InYbBa₂Se₅ (Cmc2₁) was studied in r2SCAN+rVV10, where its N(EF) equals 0.17 per eV per atom. Sc6SnSe3S2 (C2/m) was studied in DFT-r2SCAN, where its N(EF) equals 0.40 per eV per atom. Within r2SCAN+rVV10, CuI₃ (P1̄) is found to have a N(EF) of 0.12 per eV per atom. Within DFT-r2SCAN, Ir₂YGeSi (P4/nmm) is found to have a N(EF) of 0.40 per eV per atom. InZr₆Sb₂ (P6̄2m) was studied in DFT-r2SCAN, where its N(EF) equals 0.32 per eV per atom. Within r2SCAN+rVV10, HgRb₂Br (Cmcm) is found to have a N(EF) of 0.42 per eV per atom. TiHfSi (P6̄2m) was studied in DFT-r2SCAN, where its N(EF) equals 0.42 per eV per atom. Within DFT-r2SCAN, La2Au3Zn2 (Cmcm) is found to have a N(EF) of 0.60 per eV per atom. LaPt3Al6 (P21/m) was studied in DFT-r2SCAN, where its N(EF) equals 0.35 per eV per atom. Within DFT-r2SCAN, PtPd₈As₂ (C2/m) is found to have a N(EF) of 0.59 per eV per atom. ZnSrSi (P6̄m2) was studied in DFT-r2SCAN, where its N(EF) equals 0.35 per eV per atom. Within DFT-r2SCAN, Hf₅CN₄ (R3̄m) is found to have a N(EF) of 0.27 per eV per atom. Within DFT-r2SCAN, Tl₃EuSr₂ (P4/mmm) is found to have a N(EF) of 0.58 per eV per atom. Ru₂VZr (Fm3̄m) was studied in DFT-r2SCAN, where its N(EF) equals 0.55 per eV per atom. Within DFT-r2SCAN, Ga₂PdEr (Cmcm) is found to have a N(EF) of 0.36 per eV per atom. Within DFT-r2SCAN, Ru₂VTa₃ (P4/mmm) is found to have a N(EF) of 0.46 per eV per atom. PdAsSe3 (P21/m) was studied in r2SCAN+rVV10, where its N(EF) equals 0.75 per eV per atom. Ga₈In₃ (Immm) was studied in DFT-r2SCAN, where its N(EF) equals 0.35 per eV per atom. Within DFT-r2SCAN, Al₃ZnSc₁₂ (P4/mmm) is found to have a N(EF) of 0.87 per eV per atom. Within DFT-r2SCAN, GaZn₂Nb (P4/mmm) is found to have a N(EF) of 0.20 per eV per atom. SrAlBi (Pnma) was studied in r2SCAN+rVV10, where its N(EF) equals 0.16 per eV per atom. Within DFT-r2SCAN, Al₈Pd₆Mg (R3̄) is found to have a N(EF) of 0.24 per eV per atom. Within DFT-r2SCAN, Ti4CoGa3 (P4/mmm) is found to have a N(EF) of 0.64 per eV per atom. Within DFT-r2SCAN, RhPd₂S₂ (Ibam) is found to have a N(EF) of 0.43 per eV per atom.